Simulation summary

| crystal | symmetry | system | functional | average DOS within approximately ±0.2 eV of the Fermi level [states/eV per atom] | E(ε) − E(0) [meV/atom] | τ [GPa] |
|---|---|---|---|---|---|---|
| Sc-Ta-V-Re compound ScTaV$_2$Re$_2$ | No. 44 | shear strain of +1.12% between the [001] and [010] directions | GGA-PBEsol | 0.458 | 0.577 | 1.044 |